Simulation summary

- InAlY$_{2}$N$_{4}$ [Pmm2]: WC ΔE$_{f}$ -1.07 eV per atom